DFT results

| Crystal | Space group | Method | Remark | Result |
|---|---|---|---|---|
| In₃O₈Rb₃Rh | R3̄m | DFT-r2SCAN | - | mn* parallel to the (001) plane 1.7 mₑ; effective mass of electrons along the crystallographic c axis 3.4 mₑ |
| AgSrZn₂ | R3m | DFT-r2SCAN | - | absorptive part of the interband relative permittivity at 3 eV 3.4; absorptive part of the interband relative permittivity at 5 eV 2.8 |
| O₁₂Te₄V | P1 | DFT-r2SCAN | - | electron effective mass 2.70 mₑ |
| Hf2AuGa3 | Cm | DFT-r2SCAN | - | reflectance at 450 nm 50 %; reflectance at 550 nm 50 %; reflectance at 633 nm 49 %; reflectance at 650 nm 49 % |
| LaMg2Ag2Sn2 | R-3m | DFT-r2SCAN | - | absorption cross section per unit volume of a small sphere in water from 400 to 700 nm 11 μm²/μm³; absorption cross section per unit volume of a small sphere in water from 700 to 1350 nm 4.7 μm²/μm³ |
| Mn₂P₁₂Ti | C2/c | DFT-r2SCAN | - | elastic constant C11 241 GPa; elastic constant C12 59.3 GPa; elastic constant C13 69.2 GPa; elastic constant C22 302 GPa; elastic constant C23 38.0 GPa; elastic constant C33 271 GPa |
| GaSnTi₆ | Pm3̄ | DFT-r2SCAN | - | atomic volume 17 Å^3/atom |
| GeAs2Te4 | Pnma | r2SCAN+rVV10 | - | atomic volume 29 Å^3/atom |
| Nb₂O₁₅Ti₂Y₄ | Imm2 | DFT-r2SCAN | - | electron occupation of the 4d subshell per yttrium atom 1.1; DOS-weighted average of E − E_VBM over occupied Y 4d states -2.76 eV; electron occupation of the 3d subshell per titanium atom 1.9; DOS-weighted average of E − E_VBM over occupied Ti 3d states -2.96 eV; electron occupation of the 4d subshell per niobium atom 2.5; DOS-weighted average of E − E_VBM over occupied Nb 4d states -3.88 eV |
| Mn | C2/m | DFT-r2SCAN | - | DOS(EF) 0.65 per eV per atom |
| B₆Co₂₁Ge₂ | Fm3̄m | DFT-r2SCAN | metallic, and in good metals electrons carry most of the heat | Pugh's ratio B/G 2.71; longitudinal elastic wave velocity (vl) 6.44 km s⁻¹; transverse sound velocity 3.20 km s⁻¹; vm 3.60 km s⁻¹; θ_Debye 503 K; theoretical minimum κL 1.6 W m-1 K-1 |
| AsRuSc | P6̄2m | DFT-r2SCAN | - | reflectance at 450 nm 47 %; reflectance at 550 nm 45 %; reflectance at 633 nm 48 %; reflectance at 650 nm 48 % |
| HfTi2Al3 | Cmmm | DFT-r2SCAN | - | atomic volume 17 Å^3/atom |
| YSn2Bi | P4/mmm | r2SCAN+rVV10 | - | (ρλ)_max (worst transport axis) 15.8 ×10⁻¹⁶ Ω m² |
| MnNbO₆Sr₂ | C2/c | r2SCAN+U | - | maximum spin moment within an atomic sphere 3.34 μ_B; energy difference E_non-AM − EAM between the most stable non-altermagnetic and altermagnetic orders -19 meV per magnetic atom |
| Bi₃La₂Y | P3̄m1 | r2SCAN+rVV10 | - | real part ε1 of the complex permittivity for 633 nm light 10; absorptive part ε2 of the complex permittivity for 633 nm light 11 |